First-principles data

We ran r2SCAN+rVV10 on rev-vdW-DF2 geometries on an ordered monolayer of the phosphonic acid C10H6F17O3P (R-PO(OH)2 → RPO3H* + ½ H2, R = 1H,1H,2H,2H-perfluorodecyl) on clean NiAl(110) surface (2.89 molecules/nm², 1 per cell) (remark: this kind of calculation missed its lab check; such changes were mostly too negative) and found that its coating-induced work function change is -0.15 eV. We ran BEEF-vdW on rev-vdW-DF2 geometries on an ordered monolayer of the carboxylic acid C5H10O2 (R-COOH → RCOO* + ½ H2, R = butyl) on clean Ni(111) (3.85 molecules/nm², 1 per cell) (remark: this kind of calculation missed its lab check; such changes were mostly too negative) and found that its coating-induced work function change is -1.20 eV. When an ordered monolayer of the silanetriol C8H20O3Si (O-H* + R-Si(OH)3 → O-Si(OH)2R* + H2O, R = octyl) on hydroxylated rutile SnO2(110), with 4.7 terminal OH and 4.7 bridging OH per nm² (3.11 molecules/nm², 2 per cell) is calculated with BEEF-vdW on rev-vdW-DF2 geometries (remark: this kind of calculation missed its lab check; sensitive to the slab's thickness; such changes were mostly too negative; the silanes aren't cross-linked), the WF shift vs. uncoated substrate (flat-band vacuum-level step) is 0.21 eV. When an ordered monolayer of the phosphonic acid C6H7O3P (R-PO(OH)2 → RPO3* + H2, R = phenyl) on clean Rh(111) (4.6 molecules/nm², 2 per cell) is calculated with r2SCAN+rVV10 on rev-vdW-DF2 geometries (remark: this kind of calculation missed its lab check; such changes were mostly too negative), the coating-induced work function change is -1.14 eV. We ran r2SCAN+rVV10 on rev-vdW-DF2 geometries on an ordered monolayer of the silanetriol C11H26O3Si (O-H* + R-Si(OH)3 → O-Si(OH)2R* + H2O, R = undecyl) on 4H-SiC(0001):OH, with a 1:1 ratio of OH to top-layer Si atoms (3.49 molecules/nm², 2 per cell) (remark: this kind of calculation missed its lab check; on the hexagonally stacked one of this polytype's two terraces; such changes were mostly too negative; the silanes aren't cross-linked; the uncoated slab has two close forms, which differ in work function) and found that its WF shift vs. uncoated substrate (flat-band vacuum-level step) is 0.55 eV. When an ordered monolayer of the thiol C11H22S (R-SH → RS* + ½ H2, R = undec-10-enyl) on bare Au(111) (5.49 molecules per nm², 2 per cell) is calculated with rev-vdW-DF2 (remark: this kind of calculation missed its lab check; without the metal adatoms that real thiolates bind; such changes were mostly too negative; without the herringbone reconstruction), the coating-induced work function change is -1.15 eV. We ran rev-vdW-DF2 on an ordered monolayer of the thiol C6H5F9S (R-SH → RS* + ½ H2, R = 1H,1H,2H,2H-perfluorohexyl) on clean Co(0001) (2.72 molecules/nm², 1 per cell) (remark: this kind of calculation missed its lab check; such changes were mostly too negative) and found that its coating-induced work function change is -0.84 eV. We ran BEEF-vdW on rev-vdW-DF2 geometries on an ordered monolayer of the amine C6H7N (R-NH2 → RNH2*, R = phenyl) on bare tetragonal SrTiO3(001), SrO-ended (4.95 molecules per nm², 3 per cell) (remark: this kind of calculation missed its lab check; such changes were mostly too negative; protons moved, so the layer isn't quite the equation's product) and found that its WF shift vs. uncoated substrate (flat-band vacuum-level step) is 1.67 eV. When an ordered monolayer of the thiol C12H26S (R-SH → RS* + H*, R = dodecyl, H* on a surface anion) on bare MgO(100) (3.79 molecules per nm², 1 per cell) is calculated with BEEF-vdW on rev-vdW-DF2 geometries (remark: this kind of calculation missed its lab check; such changes were mostly too negative; protons moved, so the layer isn't quite the equation's product), the WF shift vs. uncoated substrate (flat-band vacuum-level step) is -1.01 eV. When an ordered monolayer of the alkyne C8H6 (R-C≡CH → RCC* + ½ H2, R = phenyl) on bare Ag(111) (3.47 molecules per nm², 1 per cell) is calculated with BEEF-vdW on rev-vdW-DF2 geometries (remark: this kind of calculation missed its lab check; such changes were mostly too negative), the coating-induced work function change is -1.00 eV. We ran r2SCAN+rVV10 on rev-vdW-DF2 geometries on an ordered monolayer of the aminosilane C16H37NSi (O-H* + R-SiMe2(NMe2) → O-SiMe2R* + HNMe2, R = dodecyl) on Si(111), with one OH on each top Si atom (3.13 molecules per nm², 2 per cell) (remark: this kind of calculation missed its lab check; such changes were mostly too negative; includes a rearrangement of the surface) and found that its WF shift vs. uncoated substrate (flat-band vacuum-level step) is -0.30 eV. When an ordered monolayer of the amine C6H7N (R-NH2 → RNH2*, R = phenyl) on clean Ta(110) (3.72 molecules/nm², 2 per cell) is calculated with rev-vdW-DF2 (remark: this kind of calculation missed its lab check; such changes were mostly too negative; a ring has leant over, and binds through its carbons), the coating-induced work function change is -2.08 eV.